DFT results

Hf4Zr6Co9AuSn2Bi8 (P-4, No. 81), temperature: 300 by derived from AMSET without the carriers' screening of phonons (r²SCAN's bands fitted to HSE06's, with spin-orbit coupling), and from the phonons' Boltzmann equation (r²SCAN) -> peak figure of merit with electrons at 900 K for the lattice scaled from 300 K 0.92
PbSnTe2 (R-3m, No. 166) by derived from AMSET without the carriers' screening of phonons (r²SCAN's bands fitted to HSE06's, with spin-orbit coupling), and from the phonons' Boltzmann equation (r²SCAN+rVV10) -> peak figure of merit with electrons at 900 K for the lattice scaled from 300 K 0.58
Ag3Sn4SiP6 (I-42m), temperature: 900, bands: hse06, carriers: electrons, doping: 19 by derived from AMSET without the carriers' screening of phonons (r²SCAN's bands fitted to HSE06's, with spin-orbit coupling), and from the phonons' Boltzmann equation (r²SCAN) -> peak figure of merit with electrons at 900 K for the lattice scaled from 300 K 2.32
Ag3Au3Ge10P12 (R3m, No. 160), temperature: 900, bands: hse06, carriers: electrons, doping: 19 by derived from AMSET without the carriers' screening of phonons (r²SCAN's bands fitted to HSE06's, with spin-orbit coupling), and from the phonons' Boltzmann equation (r²SCAN+rVV10) -> peak figure of merit with electrons at 900 K for the lattice scaled from 300 K 4.71
MgAs4 (P41212), temperature: 300 by derived from AMSET without the carriers' screening of phonons (r²SCAN's bands fitted to HSE06's, with spin-orbit coupling), and from the phonons' Boltzmann equation (r²SCAN+rVV10) -> peak figure of merit with electrons at 900 K for the lattice scaled from 300 K 1.52
LaSc3Te6 (C2/m, No. 12), temperature: 300 by derived from AMSET without the carriers' screening of phonons (r²SCAN's bands fitted to HSE06's, with spin-orbit coupling), and from the phonons' Boltzmann equation (r²SCAN) -> peak figure of merit with electrons at 900 K for the lattice scaled from 300 K 0.95
ScInO3 (R-3, No. 148) by derived from AMSET without the carriers' screening of phonons (r²SCAN's bands fitted to HSE06's, with spin-orbit coupling), and from the phonons' Boltzmann equation (r²SCAN) -> peak figure of merit with electrons at 900 K for the lattice scaled from 300 K 0.050
KBaYWO6 (F-43m), temperature: 300 by derived from AMSET without the carriers' screening of phonons (r²SCAN's bands fitted to HSE06's, with spin-orbit coupling), and from the phonons' Boltzmann equation (r²SCAN) -> peak figure of merit with electrons at 900 K for the lattice scaled from 300 K 0.56
beta-Mg3As2 (P-3m1), temperature: 300 by derived from AMSET without the carriers' screening of phonons (r²SCAN's bands fitted to HSE06's, with spin-orbit coupling), and from the phonons' Boltzmann equation (r²SCAN+rVV10) -> peak figure of merit with electrons at 900 K for the lattice scaled from 300 K 1.84
orthorhombic cadmium diphosphide by derived from AMSET without the carriers' screening of phonons (r²SCAN's bands fitted to HSE06's, with spin-orbit coupling), and from the phonons' Boltzmann equation (r²SCAN) -> peak figure of merit with electrons at 900 K for the lattice scaled from 300 K 0.6
cinnabar (mercury sulfide), temperature: 300 by derived from AMSET without the carriers' screening of phonons (r²SCAN's bands fitted to HSE06's, with spin-orbit coupling), and from the phonons' Boltzmann equation (r²SCAN+rVV10) -> peak figure of merit with electrons at 900 K for the lattice scaled from 300 K 0.93
Mo4SiO8 (F-43m, No. 216), temperature: 300 by derived from AMSET without the carriers' screening of phonons (r²SCAN's bands fitted to HSE06's, with spin-orbit coupling), and from the phonons' Boltzmann equation (r²SCAN) -> peak figure of merit with electrons at 900 K for the lattice scaled from 300 K 0.12
ZnAu2O4 (C2/m), temperature: 300 by derived from AMSET without the carriers' screening of phonons (r²SCAN's bands fitted to HSE06's, with spin-orbit coupling), and from the phonons' Boltzmann equation (r²SCAN) -> peak figure of merit with electrons at 900 K for the lattice scaled from 300 K 0.18
Hf4Zr6Rh9AuSn2Bi8 (P-4, No. 81), temperature: 300 by derived from AMSET without the carriers' screening of phonons (r²SCAN's bands fitted to HSE06's, with spin-orbit coupling), and from the phonons' Boltzmann equation (r²SCAN) -> peak figure of merit with electrons at 900 K for the lattice scaled from 300 K 1.03
Ga2MoO6 (P4_2/mnm, No. 136) by derived from AMSET without the carriers' screening of phonons (r²SCAN's bands fitted to HSE06's, with spin-orbit coupling), and from the phonons' Boltzmann equation (r²SCAN) -> peak figure of merit with electrons at 900 K for the lattice scaled from 300 K 0.11
Zn2Ni3O8 (C2/m, No. 12) by derived from AMSET without the carriers' screening of phonons (r²SCAN's bands fitted to HSE06's, with spin-orbit coupling), and from the phonons' Boltzmann equation (r²SCAN+U) -> peak figure of merit with electrons at 900 K for the lattice scaled from 300 K 0.21